Simulation summary

vacancy-ordered double perovskite Cs<sub>2</sub>HfCl<sub>6</sub> by MACE-MPA-0 (machine-learned potential) → average volume per atom 35 Å³/atom
ordered AlAs<sub>0.5</sub>Sb<sub>0.5</sub> [Pmn2<sub>1</sub>], uniaxial [010] strain of -1.5% by PBE → hole effective mass m<sub>h</sub>* harmonically averaged over directions 0.325 m0
magnesium zinc oxide Mg<sub>5</sub>Zn<sub>2</sub>O<sub>7</sub> [C2/m] by PBE (remark: without LO-TO splitting) → highest-frequency Γ mode without LO–TO splitting 578 cm^-1
Cu₂Ru₂AsSb [P4mm] by PET-OMat-S (machine-learned potential) → bulk modulus K 131 GPa
InBiOTe [P4/nmm] by revTPSS → average DOS within approximately ±0.2 eV of the Fermi level 0.392 states/eV per atom
Nb3WO8 [Cmmm] by SCAN → calculated electronic band gap 0.0 eV
Ba2ZrSnO6 [Fm-3m] by PBE → average volume per atom 15 Å³/atom
hafnium titanium niobium nitride Hf<sub>2</sub>TiNbN<sub>4</sub> [R3m], +1% (0001) biaxial strain by PBE → calculated electronic band gap 0.0 eV
GeSi7 [I-42m], -1.5% biaxial strain in the (001) plane, other dimensions held by SevenNet-0 (machine-learned potential) → E<sub>strained</sub> − E<sub>unstrained</sub> 6.197 meV per atom, mean in-plane stress (negative in compression) -3.269 GPa
HfTi3Si4 [Pmmm], +1.5% biaxial strain in the (001) plane by PBEsol → average DOS within approximately ±0.2 eV of the Fermi level 0.570 states/eV per atom, E<sub>strained</sub> − E<sub>unstrained</sub> 3.695 meV per atom, mean in-plane stress (negative in compression) 2.741 GPa
TaMoCo<sub>2</sub> intermetallic [Cmmm] by PBE → formation enthalpy 0.0 eV atom⁻¹
Mn<sub>5</sub>Sb<sub>3</sub>O<sub>14</sub> [P31m] by PBE+U → formation enthalpy -1.6 eV atom⁻¹
PbCdSSe [R3m], at p = 4 GPa by PBEsol → change in cell volume -5.154 %
orthorhombic RuB<sub>2</sub> by optB88-vdW → lowest zone-center optical phonon frequency (negative if imaginary) 124.8 cm^-1
silver gold sulfide AgAu<sub>3</sub>S<sub>2</sub> [C2/m], lattice fixed to that of KAu<sub>3</sub>S<sub>2</sub> by HSE06@PBE → calculated min. direct gap 1.172 eV
MgZnTe2 [P3m1] by HSE03 → calculated min. direct gap 2.042 eV